Simulation summary

When tetragonal Bi2SnIn9 (space group P4/mmm) is calculated with MGGAC (remark: doubtful: the k-mesh, or the interpolation on it, may be too coarse), the DOS within ~0.4 eV of E_F is 0.497 states/eV per atom.
When orthorhombic Bi9Cd4Sr9 (space group Pbam) (-1% biaxial strain parallel to (010)) is calculated with r2SCAN, the average volume per atom is 35 Å³ per atom.
We ran r2SCAN on tetragonal CuBa2Si2O7 (space group P-42_1m) (at 2 GPa) and found that its net spin moment is 0.1 μB/atom.
We ran PBEsol on Sr3In2SnGe (space group Imm2) (on the lattice of Sr3Al2SnGe) and found that its DOS within ~0.2 eV of E_F is 0.291 states/eV per atom.
We ran r2SCAN on trigonal MoRu2AlN4 (space group P3m1) and found that its DOS within ~0.2 eV of E_F is 0.428 states/eV per atom.
We ran HSE06 on tetragonal BiNbTi (space group P4/nmm) and found that its calculated E_gap is 0.0 eV.
We ran r2SCAN on monoclinic LuYH2O2S2 (space group Pm) (-1.2% biaxial strain parallel to (001)) and found that its onset energy of strong light absorption (abs. coeff. 10/μm) is 4.011 eV, its reflectivity at 589 nm is 15.66 %, its optical constant n at 589 nm is 2.310, its extinction coefficient k at 589 nm is 0.000, its optical constant n at 193 nm is 2.247 and its extinction coefficient k at 193 nm is 1.375.
When hexagonal Zn2AuCa2Sb3 (space group P6_3/mmc) (at 0.5 GPa) is calculated with r2SCAN, the DOS within ~0.4 eV of E_F is 0.095 states/eV per atom.
We ran PET-OMat-S (machine-learned potential) on tetragonal Al5Ag (space group P4/mmm) and found that its elastic modulus C44 is 18.98 GPa, its polycrystalline Poisson's ratio ν (Hill average) is 0.381, its aggregate compressional wave velocity V_P is 5.086 km s⁻¹, its polycrystalline transverse sound velocity is 2.228 km s⁻¹ and its Debye temperature from elastic constants is 293.5 K.
We ran PBEsol on BeCdGe2As4 (space group I-4) and found that its average volume per atom is 22 Å³ per atom.
When Y2Ni4AlSi3 (space group P-4m2) is calculated with vdW-DF-cx, the average volume per atom is 15 Å³ per atom.
We ran r2SCAN on rhombohedral AlInO3 (space group R3c) and found that its CBM effective mass is 0.31 m₀.
When orthorhombic CuNiCoAl (space group Pmmm) is calculated with r2SCAN, the polycrystalline Poisson's ratio ν (Hill average) is 0.312, the aggregate compressional wave velocity V_P is 5.869 km s⁻¹, the polycrystalline transverse sound velocity is 3.068 km s⁻¹ and the Debye temperature from elastic constants is 455.5 K.
We ran LDA on monoclinic BiSeI (space group P2_1/m) (remark: doubtful: it relaxed to a cell whose proportions differ from the given one's by over 8%) and found that its lowest Γ-point phonon frequency excluding acoustic modes (imaginary reported as negative) is 40.23 cm^-1.
We ran optB88-vdW on trigonal PbSiP2 (space group P3m1) (-4.5% biaxial strain parallel to (0001)) and found that its average volume per atom is 25 Å³ per atom.
We ran mBEEF on trigonal Hf3VS4Te4 (space group P3m1) (+3.6% shear, axes [11-20] and [0001]) and found that its net spin moment is 0.1 μB/atom.
We ran HSE06 on monoclinic Al2Bi3ScO9 (space group C2/m) and found that its calculated minimum direct energy gap is 2.717 eV and its hole effective mass (harmonic mean over directions) is 0.499 m₀.
We ran rMS-RPBEl on orthorhombic InNiCoSb (space group Pmma) (+3% biaxial strain parallel to (100)) and found that its DOS within ~0.2 eV of E_F is 0.571 states/eV per atom, its spin polarisation near the Fermi level is -24.52 % and its maximum atom-resolved spin moment is 1.140 μ_B.
We ran PBEsol on tetragonal Cu2Ni5V (space group I4/mmm) and found that its DOS within ~0.2 eV of E_F is 0.714 states/eV per atom.
When Hf2GeSiO8 (space group I-4) (+0.5% biaxial strain in the (001) plane) is calculated with PBEsol, the CBM effective mass is 1.22 m₀.
We ran r2SCAN on tetragonal MgCu2Sr2O2Se2 (space group I4/mmm) and found that its hole effective mass (harmonic mean over directions) is 0.660 m₀.
We ran r2SCAN on trigonal Cd6S2SeTe3 (space group P3m1) and found that its CBM effective mass is 0.10 m₀.
We ran r2SCAN on Pt5Pd (space group P4/mmm) and found that its formation energy per atom is 0.0 eV/atom.
We ran r²SCAN+SOC on PbSnS2 (space group Amm2) and found that its calculated minimum direct energy gap is 0.721 eV.
We ran LDA on chalcopyrite GaCuS2 (space group I-42d) (-1.2% biaxial strain parallel to (110)) and found that its calculated E_gap is 1.2 eV. In experiments on unstrained GaCuS2 (I-42d), the band gap is 2.43 eV.
When a sheet of SnMgSSe (+2.25% biaxial strain in its plane) is calculated with vdW-DF-cx, the calculated minimum direct energy gap is 1.557 eV.
We ran HSE06 on rhombohedral Al6InP7 (space group R3m) (uniaxially strained by -1% along [11-20]) and found that its mean transverse strain ε_trans is 0.251 %.
We ran MS2 on trigonal Al4N2AsP (space group P3m1) (at 10 GPa) and found that its DOS within ~0.2 eV of E_F is 0.177 states/eV per atom.
We ran RPA@r²SCAN on LaNiAl (space group P-6m2) and found that its formation energy per atom is -0.4 eV/atom.
When tetragonal Sn4Pd8CaSr (space group I422) is calculated with SevenNet-0 (machine-learned potential), the G_Hill is 17.06 GPa, the isotropic Young's modulus in the Voigt–Reuss–Hill (VRH) scheme is 48.60 GPa, the elastic modulus C11 is 124.2 GPa, the elastic modulus C12 is 88.78 GPa, the elastic modulus C13 is 95.23 GPa and the elastic modulus C33 is 166.8 GPa.
When tetragonal HfSc2MgO (space group P4/mmm) is calculated with MACE-MPA-0 (machine-learned potential), the formation energy per atom is -1.2 eV/atom.
When trigonal Al5Ga3N7Sb (space group P3m1) is calculated with PBEsol, the formation energy per atom is -0.9 eV/atom.